DFT results

Within r2SCAN, the vacancy–silicon complex (V_N–Si_Al) in wurtzite aluminium nitride (net spin 0 μB at charge 0 and 1 μB at charge -1) (remark: such values missed their lab check) is found to have a reorganisation energy λ for q = 0, starting at the q = -1 equilibrium geometry of 0.79 eV, a Huang–Rhys factor on the q = 0 potential energy surface, starting from the q = -1 structure of 15, an effective phonon energy ħΩ in charge state 0, along the 0/-1 configuration coordinate of 45 meV, a reorganisation energy λ for q = -1, starting at the q = 0 equilibrium geometry of 0.79 eV, a Huang–Rhys factor on the q = -1 potential energy surface, starting from the q = 0 structure of 14 and an effective phonon energy ħΩ in charge state -1, along the 0/-1 configuration coordinate of 47 meV. The band of the antisymmetric N-C stretch of CH3 bonded to N (mixed with the rock of CH3 bonded to N; 2 modes per cell) at the reacting site after the step N-H* + HfCp(NMe2)3 → N-Hf(C5H5)(NMe2)2* + HNMe2 on NH2/NH-terminated β-Si3N4(0001) (6.0 NH2 nm⁻², 6.0 NH nm⁻²) (1.5 nm² cell) was studied in r2SCAN+rVV10 (remark: such values missed their lab check in r2SCAN+rVV10; the product may have lower forms), where its harmonic freq. (intensity-weighted avg.) equals 1157 cm-1. Within r2SCAN molecular dynamics, one impact of a neutral 15 eV Ar atom on adsorbate-free amorphous Al2O3 (incident along the normal, aimed at a point 0.1 Å from the highest atom, which is O, on a line that passes 0.10 Å from O at the top and 1.49 Å from Al 0.5 Å below the top, slab at 0 K) (remark: not checked against measurements; one trajectory, not a mean; a learned potential made the glass) is found to have a count of broken slab bonds among the remaining atoms after relaxation of 3 and a bond formation count in the slab between the remaining atoms, after relaxing of 6. Within RPBE//r2SCAN+rVV10, the reaction Ga* + 3 F* + 2 C2H6(g) → GaF(C2H5)2(g) + 2 HF(g) at the added Ga atom (originally bonded to 6 F) on GaF3(01-12) with an extra GaF3 formula unit (2.01 nm² cell) (remark: r2SCAN+rVV10 missed its lab check on which materials etch) is found to have a total reaction energy per atom removed of 2.64 eV. An ordered monolayer of the sulfonic acid C6H6O3S (R-SO3H → RSO3* + ½ H2, R = phenyl) on bare Ru(0001) (4.54 molecules per nm², 2 per cell) was studied in r2SCAN+rVV10 on rev-vdW-DF2 geometries (remark: not checked against measurements), where its average reaction energy per adsorbate (uncoated surface and gas as reference, negative = favourable) equals -2.51 eV and its Φ_bare equals 5.16 eV. Within RPBE on r2SCAN geometries, migration of the rhodium interstitial in vanadium aluminium carbide in P6_3/mmc (remark: not checked against measurements) is found to have an E_m in the (001) plane of 0.24 eV and a highest saddle-point energy along the Rh diffusion path relative to bulk Rh of 2.16 eV. Within optB88-vdW//rev-vdW-DF2, dissociation of one N(CH3)2 ligand from adsorbed Mo((CH3)3CN)2(N(CH3)2)2, giving Mo((CH3)3CN)2(N(CH3)2)* and N(CH3)2*, on Mo(321) at a CH3 precoverage of 5.4 nm⁻² (1.67 nm² cell) (remark: the same calculation in rev-vdW-DF2 missed its lab check on clean surfaces' barriers; the barrier may be far too high, as the path may not begin at the reactant's lowest pose; the saddle has no imaginary mode on a rigid slab; the layer rearranges into a higher form than its reference, and a lower one may exist; the search may have missed a lower arrangement of the layer) is found to have an apparent activation energy relative to the gas-phase reactant of -0.96 eV and a ΔE_TS relative to the clean surface (gas-phase reference for both) of 3.42 eV. Within RPBE, a 4-atom Al cluster on bare RuAl(110) (lowest form found, unreacted with the surface) (remark: the same calculation in r2SCAN+rVV10 missed its lab check; a larger cell may hold a lower, longer shape) is found to have an E_b = [n E_adatom/slab − E_cluster/slab − (n − 1) E_slab]/n of -0.02 eV, an energy cost of splitting off one atom as an isolated adatom of -0.16 eV, a formation energy per atom with respect to bulk metal of -0.59 eV, a binding energy per atom relative to free atoms (positive = bound) of 3.75 eV and an E_frag (2 + 2 atoms, fragments adsorbed) of -0.18 eV. Within r2SCAN, interstitial H near the interfaces of ZrO2 on an interfacial SiO2 layer on Si(001) (0.7 Å into the amorphous SiO2 from interface 2, the first interface of SiO2 with ZrO2, bonded to 1 O at charge +1, bonded to 2 Zr at charge -1) (remark: one site in one model; one charge is only metastable; the H stays a proton, with its electrons on the stack's own atoms; its depth differs with its charge; the same calculation in HSE06 missed its lab check) is found to have a defect level (0/-1) above E_V of silicon of -0.41 eV. Within PBEsol, the band of the bend of CH bonded to two C and Ru (mixed with the skeletal bend at CH bonded to two C and Ru; the 6th highest in wavenumber of 6 such; 5 modes per cell) at the reacting site before the step O-Ru(C5H5)(CO)2* + H2O → O-Ru(OH)(CO)2* + CpH (earlier: RuCpEt(CO)2 binds at O-H and loses Et as C2H6) on (101) surface of α-cristobalite SiO2 with 4.9 Q³ silanols/nm² (1.6 nm² cell) (remark: not checked against measurements) is found to have an IR intensity per cell from the dynamic dipole normal to the surface of 16 km/mol. The etch reaction YF3(s) + 2 HI(g) → YFI2(g) + 2 HF(g) of YF3 bulk in Pnma was studied in r2SCAN+rVV10, where its total reaction energy per atom removed equals 4.92 eV. GeTe in R3m (polar rhombohedral structure, in tension along [10-1-1], other stresses relaxed) was studied in PBEsol, where its true stress at 15% elongation equals 3.34 GPa.